zirconium ruthenium oxide Zr6RuO in No. 148
functional: r²SCAN, from the optical spectrum
free-carrier plasma frequency ω_p: 2.74 eV

hafnium niobium nitride HfNbN2 in No. 123
functional: r²SCAN, from the optical spectrum
free-carrier plasma frequency ω_p: 9.25 eV

yttrium germanide Y11Ge10 in No. 139
functional: r²SCAN, from the optical spectrum
free-carrier plasma frequency ω_p: 1.29 eV

lanthanum bismuth antimonide LaBiSb in No. 64
functional: r²SCAN+rVV10, from the optical spectrum
free-carrier plasma frequency ω_p: 3.85 eV

magnesium phosphide MgP2 in No. 12
functional: r²SCAN+rVV10, from the optical spectrum
free-carrier plasma frequency ω_p: 4.20 eV

lanthanum bismuth telluride La3BiTe2 in No. 164
functional: r²SCAN, from the optical spectrum
free-carrier plasma frequency ω_p: 3.64 eV

Sr5Hg2 intermetallic in No. 15, wavelength: 555, thickness: 200
functional: PBEsol, from the optical spectrum
free-carrier plasma frequency ω_p: 1.73 eV

terbium cobalt germanide Tb2Co3Ge5 in No. 72, wavelength: 633, thickness: 10
functional: PBEsol, from the optical spectrum
free-carrier plasma frequency ω_p: 2.49 eV

thorium ruthenium silicide ThRu2Si2 in No. 139
functional: r²SCAN, from the optical spectrum
free-carrier plasma frequency ω_p: 4.51 eV

Sc11Os4 intermetallic in No. 225
functional: r²SCAN, from the optical spectrum
free-carrier plasma frequency ω_p: 1.64 eV

Y2SbSe in No. 59
functional: r²SCAN, from the optical spectrum
free-carrier plasma frequency ω_p: 4.28 eV

HfTiIr in Imma
functional: r²SCAN, from the optical spectrum
free-carrier plasma frequency ω_p: 3.59 eV

HfGeTe in P4/nmm
functional: r²SCAN, from the optical spectrum
free-carrier plasma frequency ω_p: 2.90 eV

Sr3Hg2 intermetallic in No. 127, wavelength: 555, thickness: 10
functional: PBEsol, from the optical spectrum
free-carrier plasma frequency ω_p: 2.69 eV

monoclinic UFeGe in No. 11
functional: r²SCAN, from the optical spectrum
free-carrier plasma frequency ω_p: 1.17 eV

In2SnBi2 intermetallic in No. 12
functional: r²SCAN+rVV10, from the optical spectrum
free-carrier plasma frequency ω_p: 8.31 eV

Sr7Bi3O2 in I4/mmm
functional: r²SCAN, from the optical spectrum
free-carrier plasma frequency ω_p: 1.94 eV

Sr2CoO4 in I4/mmm
functional: r²SCAN, from the optical spectrum
free-carrier plasma frequency ω_p: 2.82 eV

Cu3SbTe4 in No. 12
functional: r²SCAN+rVV10, from the optical spectrum
free-carrier plasma frequency ω_p: 4.36 eV

Bi-V
functional: r²SCAN+rVV10, from the optical spectrum
free-carrier plasma frequency ω_p: 10.57 eV

ThAl4Si2 in Cmmm
functional: r²SCAN, from the optical spectrum
free-carrier plasma frequency ω_p: 5.45 eV

yttrium indium selenide Y2In2Se5 in No. 164
functional: r²SCAN+rVV10, from the optical spectrum
free-carrier plasma frequency ω_p: 1.79 eV

Pd13Ge2 in P-1
functional: r²SCAN+rVV10, from the optical spectrum
free-carrier plasma frequency ω_p: 3.87 eV

A15 Ta3Sb
functional: r²SCAN, from the optical spectrum
free-carrier plasma frequency ω_p: 2.61 eV